Simulation summary

| Formula | Space group | Case | Theory | Remark | Result |
|---|---|---|---|---|---|
| amorphous TeO2 | - | reaction Te-O + HF → Te-F + H-O of one molecule with one Te-O bond, at one 2.13 Å bond picked as typical, with the attacked Te bonded to 4 O, and the leaving O to 2 Te at an angle of 132° to the bond, before the molecule comes | r2SCAN+rVV10 | a learned potential made the glass | Bader charge on Te at the site of attack 2.35 e; Bader effective charge of the departing O atom -1.17 e |
| diamond-cubic Ge | - | substitutional Bi dopant adjacent to F in an interstitial position (Bi$_{Ge}$–F$_{i}$), at the measured lattice, charge 0, atom: Bi with 4 Ge at 2.68 to 2.80 Å, part of the defect | PBEsol ΔSCF on r2SCAN geometries | such values missed their lab check, which had only other elements; one k-point can split like atoms by about 0.3 eV; the frozen core may make Bi's shifts too large | Bi 4f binding energy minus that of bismuth substituting for germanium in charge state +1 -0.44 eV |
| HfO$_2$ | Pca2$_1$, #29 | La on the Hf site adjacent to Ta on the Hf site (La$_{Hf}$–Ta$_{Hf}$), charge -3, spin 1/2, about C1 symmetry, nucleus: O with 1 Ta at 2.00 Å, 1 Hf at 2.04 Å and 1 La at 2.45 Å, 2.0 Å from the atom with the most spin | r2SCAN on HSE06 geometries | the electron may be partly the host's own | eQV_zz/h at the ¹⁷O nucleus 1.95 MHz; N↑ − N↓ in the atom's Voronoi cell 0.059 electrons |
| three-reactant thermal ALD of cobalt on the Co(0001) facet, with a Co(CH$_2$CHCH$_2$)(CO)$_3$ dose, then an O$_2$ dose, then a CH$_3$OH dose | - | doses: 10 Pa for 2 s then 100 Pa for 10 s then 100 Pa for 10 s, with 5 s purges | a mean-field microkinetic model on optB88-vdW//rev-vdW-DF2 (worse than guessing on published processes) | this model missed its lab check; the model has no sink for the precursor's carbon, so any that stays limits growth; saturation is unsure, as dense layers rebuild the surface | minimum ALD-window substrate temperature (50–400 °C scanned) 75 °C |
| CH$_3$F on Si/Ti-terminated Ti$_5$Si$_3$(0001) | - | - | detailed balance with unit sticking on rev-vdW-DF2 | this method missed its lab check on binding energies; the program warned about an electronic state | log10(k$_{des}$/s⁻¹) at 200 °C 9.6; log10(k$_{des}$/s⁻¹) at 300 °C 10.5; log10(k$_{des}$/s⁻¹) at 400 °C 11.0 |
| VSi$_2$ | P6$_2$22, #180 | Si lattice sites left vacant at random, 3.2 per 100 lattice sites, or 5% of the Si sites, begun with parallel moments | DFT (PBEsol) | - | RMS atomic displacement from lattice sites 0.06 Å; ε₁,max over all cells, relative to the perfect crystal at equal volume, ±2 points 0.3 % |
| single Re adatom on 1L-WS$_2$ | - | - | r2SCAN+rVV10 | this method missed its lab check on barriers; the adatom is metastable, as it's lower once it enters or rearranges the surface; assumes that the spin changes freely along the path | ΔE$_{hop}$, easy direction 0.623 eV |
| theta-Al$_2$O$_3$ ($\bar{2}$01) slab model (space group C2/m, 6 cation layers, no substrate) | - | indexed on a 11.8 × 2.9 × 5.6 Å cell, 2×1 cell, with 2 H2O taken up on each face per 41 Å² cell | PBEsol on r2SCAN+rVV10 geometries | the same calculation in r2SCAN+rVV10 missed its lab check | γ$_{surf}$ (mean of both faces, relative to the crystal and free H2O at 0 K) -0.1 J/m2; ΔE per adsorbed H$_2$O with respect to the clean film (negative when adsorption is favored) -1.774 eV |
| interstitial H inside the layer of free-standing monolayer GaS | - | - | r2SCAN+rVV10+SOC | such values missed their lab check | (+/-) CTL above the VBM 1.57 eV; (+/-) CTL below the CBM 1.23 eV; position of the +1/-1 defect transition level relative to E$_{vac}$ -4.92 eV |
| monoclinic Ga$_2$O$_3$ | - | Ca on the Ga site adjacent to F on the O site (Ca$_{Ga}$–F$_{O}$), in its lowest form at each charge | HSEsol | not checked against measurements | Ω$_{rel}$ for q = +1 with E$_F$ at the valence-band maximum 10.6 Å3; trace of the relaxation volume tensor for q = +1, E$_F$ at the CBM 17.7 Å3 |
| amorphous indium gallium zinc oxide with an atomic ratio of In:Ga:Zn = 2:1:2 | - | In atom (bonded to 5 O; 3.22 Å from the defect) at interstitial H (charge +1; as a hydroxyl; nearest metals In at 2.6 Å, In at 2.7 Å, Ga at 2.7 Å, In at 2.8 Å and In at 3.0 Å) | r2SCAN meta-GGA | such values missed their lab check, which had only other elements; a learned potential made the glass | ¹¹⁵In NQCC (C_Q) -239 MHz; η (EFG) 0.62 |
| clean β-Si$_3$N$_4$(10$\bar{1}$0) slab | - | surface N atom (bonded to 2 Si, and to Ga of the adsorbate; level with the adsorbate-free surface's top heavy atom; one of 2 alike) beside reacted GaMe3 (split into CH3Ga (on N) and 2 × CH3 (on Si)), coverage 0.76 per nm² | PBEsol ΔSCF on r2SCAN+rVV10 geometries | its lab check passed, but had no case like this; other products may be lower | BE(N 1s) relative to E$_{vac}$ of the surface prior to adsorption (single-line experimental calibration) 402.87 eV; XPS chemical shift of N 1s from the substrate component -0.79 eV |
| amorphous indium gallium zinc oxide with an atomic ratio of In:Ga:Zn = 3:1:1 | - | O atom (bonded to 2 In and 1 Ga; 4.00 Å from the defect) at an O vacancy holding one H (charge +1; as H on metal; the missing O was bonded to 3 In; nearest metals In at 2.0 Å, In at 2.1 Å, In at 2.3 Å, Zn at 2.8 Å and Ga at 3.3 Å) | LAK on r2SCAN geometries | such values missed their lab check; a learned potential made the glass; includes a lasting rearrangement of the glass | ¹⁷O quadrupole coupling C_Q (eQV_zz/h) 4.67 MHz |
| acetylacetone (enol) adsorbed on bare diamond(100), with symmetric dimers (2×1) | - | coverage 0.99 per nm², reacted: split into C5H7O2 (on C) and H (on C), 1 O-H bond opened and 1 C-O bond formed | ωB97M-V//r2SCAN+rVV10 | the same calculation in r2SCAN+rVV10 missed its lab check; other products may be lower | reactive adsorption energy E$_{ads}$ vs. gas-phase adsorbate (more negative = stronger binding) -6.59 eV |
| the aqueous cleavage of the Si-O bond of Si(OH)F2-OSiH3 (a cluster model of SiO2) by F⁻ | - | 4 further explicit waters, etchant at 1 mol/L, associative path | ωB97M-V/SMD//B3LYP-D4 | this method missed its lab check | Gibbs free energy of the fourth intermediate (adduct) relative to the separated reactants at 25 °C 24.2 kJ/mol; G$_{rel}$ of the 5th TS (Si-O bond scission, T = 25 °C, referenced to separated reactants) 24.8 kJ/mol; ΔG of the product complex vs. separated reactants (25 °C) -10.1 kJ/mol |
| a-SiO$_2$ surface at a coverage of 4.1 OH/nm² | - | band of the antisymmetric deformation of CH3 bonded to C (2 modes per cell) at the reacting site after the step O-H* + SiMe3(OEt) → O-SiMe2(OEt)* + CH4, 1.5 nm² cell | r2SCAN+rVV10 | such values missed their lab check in r2SCAN+rVV10; one small patch, and a learned potential made the glass; the product may have lower forms | ω$_{harm}$ (intensity-weighted mean) 1467 1/cm; harmonic frequency with H replaced by D 1055 1/cm |
| rhombohedral perovskite LaAlO$_3$ | - | B on the La site (B$_{La}$), with the pure elements as reservoirs | r2SCAN with HSE06 band edges | a lower state may be missing; not checked against measurements | defect formation enthalpy with the Fermi energy at midgap 6.20 eV; stable charge state q at midgap E$_F$ 0.00 e |
| AbC AbC-stacked parallel MgCl$_2$-on-ZrS$_2$ heterobilayer | - | sites lettered from the bottom, anions in capitals, strained to a common lattice | optB86b-vdW | not checked against measurements | valence band edge E$_v$ relative to the vacuum above the top surface -6.441 eV; conduction band edge with respect to the vacuum level above the slab -5.365 eV |
| hydroxylated wurtzite ZnO(0001) surface with 5.6 OH per nm² in bridge sites | - | reacted B2H6 (rearranged), coverage 0.92 per nm² | r2SCAN on r2SCAN+rVV10 geometries | the slab has an unscreened polarization field; other products may be lower | vacuum-level shift upon adsorption (vs. the adsorbate-free surface) 1.49 eV |
| cubic rocksalt (B1) ZnS with 33.3% calcium substitution on the cation sublattice | - | stress-free, one quasi-random Zn32Ca16S48 cell | r2SCAN+rVV10 | - | unit-cell volume per cation site 38.24 Å3 |
| unsupported (001) nanosheet comprising 6 cationic layers of m-ZrO$_2$ (P21/c) | - | 2×1 cell, bare, doped with 2 Lu for Zr and 1 O vacancy per 54 Å² cell, dopants in the second cation layer | PBEsol on r2SCAN+rVV10 geometries | the same calculation in r2SCAN+rVV10 missed its lab check; includes a move of the O vacancy to the surface; the doped film is only metastable with the dopants in the middle | ΔE$_{seg}$(Lu) relative to the middle of the film, < 0 if favorable -0.383 eV per Lu |
| HfZrO4 | Pc | La on Hf's site next to Sc on Hf's site, polar orthorhombic phase, Hf and Zr in alternate (001) planes, charge -1, spin 1/2, about C1 symmetry, nucleus: Zr with 7 O at 2.02 to 2.29 Å, 2.09 Å from the atom with the most spin | HSE06 hybrid DFT | this charge is never the stable one; the isotropic part lacks core polarization | b(⁹¹Zr) (axial hf coupling, A∥ = a + 2b) 0.71 MHz |
| amorphous In-Ga-Zn oxide (In:Ga:Zn = 1:1:2) | - | O atom (bonded to 1 Ga and 3 Zn; 3.71 Å from the defect) at an O vacancy with one H 4.8 Å away (charge -1; as H on metal; the missing O was bonded to 1 In and 2 Zn; the metals nearest to the vacant site are In at 1.4 Å, Zn at 2.0 Å, Zn at 2.5 Å, Zn at 3.1 Å and Zn at 3.3 Å) | r2SCAN meta-GGA | such values missed their lab check; a learned potential made the glass; metals trap two of the electrons, and in HSE06 such forms are almost never as stable as charge +1 | ¹⁷O quadrupole coupling C_Q (eQV_zz/h) -2.11 MHz; η (EFG) 0.59 |
| interstitial H near the interface of SiO2 on relaxed Si0.25Ge0.75(001) | - | 1.8 Å into the Si0.25Ge0.75 from interface 2, bonded to 1 Ge + 1 Si at charge +1, bonded to 1 Si at charge -1 | HISS | one site in one model; shallow levels aren't counted | equilibrium charge state with E$_F$ = E$_{VBM}$ of Si$_{0.25}$Ge$_{0.75}$ 1 e; stable charge state at the CBM of Si$_{0.25}$Ge$_{0.75}$ -1 e |
| *CCCH$_2$O → *CCCHO + *H over Ir(100) | - | - | harmonic transition-state theory on rev-vdW-DF2 | this method missed its lab check on barriers | base-10 logarithm of the forward reaction rate constant in s⁻¹ at 200 °C 4.6; base-10 logarithm of the forward reaction rate constant in s⁻¹ at 300 °C 6.1; base-10 logarithm of the forward reaction rate constant in s⁻¹ at 400 °C 7.1; log10 of the reverse rate constant in s⁻¹ at 300 °C, per site at unit coverages 1.7 |
| Rh substituted at the Zr position in non-crystalline Zr$_{41}$Si$_{11}$N$_{48}$ | - | mean over sites | PBEsol on r2SCAN geometries | not checked against measurements; a learned potential made the glass; some hops don't start from their lowest state; only 2 sites gave a value; sites were chosen for an easy hop of the host's atom | binding energy to a neighboring Zr vacancy (positive = attractive) -1.12 eV; excess activation energy of vacancy-mediated hopping over Zr's own (hop barrier difference less vacancy binding) -0.16 eV |
| ligand exchange V(N(CH$_3$)$_2$)4 + Si$_2$H$_6$ → VH(N(CH$_3$)$_2$)3 + CH$_3$N(CH$_3$)SiH$_2$SiH$_3$ in the gas phase | - | - | ωB97M-V//ωB97X-D3(BJ) | not checked against measurements | ΔH$_r$(T = 298 K) 52.5 kJ/mol; Gibbs free energy of reaction at 100 °C and 1 bar 36.3 kJ/mol; Gibbs free energy of reaction at 200 °C and 1 bar 31.9 kJ/mol; Gibbs free energy of reaction at 300 °C and 1 bar 27.6 kJ/mol; Gibbs free energy of reaction at 400 °C and 1 bar 23.3 kJ/mol |
| TaN(001)/a-Al$_2$O$_3$/TaN(001) MIM structure with 4.8 added oxygen atoms per nm² | - | Ta atom (bonded to 1 O at 2.03 Å and 4 N at 2.15 to 2.27 Å; 2.3 Å from the defect's centre; in the electrode's outer plane) at an N vacancy (in the electrode's outer plane) in a stack | r2SCAN ΔSCF | atoms' shifts narrowly missed their lab check; one small model of the interface; the stack has a lower, rebuilt form | Ta 4f CLS vs. the same atom with the defect absent -0.40 eV |
| an N dangling bond (backed by three Ga) with S in place of the N near the interface of SiO2 on the polar faces of GaN | - | 1.1 Å into the GaN from interface 2, the N face, (000-1), of GaN against SiO2 | HSE06 hybrid DFT | one site in one model; not checked against measurements | passivation reaction energy (negative if exothermic) exchanging atoms with orthorhombic S8 and N2 molecules (Fermi level at mid-gap of GaN) -0.96 eV |
| reaction ZrI* + H* → Zr* + HI* on Si-terminated ZrSi2(021) (axes c < a < b) | - | - | rev-vdW-DF2 | this method puts whole depositions too far uphill | energy of reaction with all species adsorbed separately 2.39 eV |
| Co on the Sc site at the coincidence interface between Al$_3$Sc(111) and N-terminated TiN(111) | - | substituting on the most open Sc site, one solute atom per 0.87 nm², matched at 1:4 surface cells, rotated by 0°, TiN strained by -3.4% and -3.4% | r2SCAN meta-GGA | not checked against measurements; an idealized interface, with no sites tried inside the TiN | segregation energy E$_{seg}$ (zero: solute substituting in bulk Al$_3$Sc, negative: bound) -0.39 eV |
| monoclinic ZrO$_2$ | - | Cl on the O site adjacent to H in an interstitial position (Cl$_{O}$–H$_{i}$), charge -1, spin 1/2, on the O site with 3 Zr at a mean 2.09 Å, about C1 symmetry, nucleus: Zr with 6 O at 2.12 to 2.30 Å and 1 Cl at 2.47 Å, with the most spin | DD-PBE0 on HSE06 geometries | - | N↑ − N↓ in the atom's Voronoi cell 0.423 electrons |